{"compound": "ScNiCu", "space_group": "Cmcm", "system": "(100) surface, 5.9 Å film", "method": "r²SCAN+rVV10", "work function [eV]": 4.07}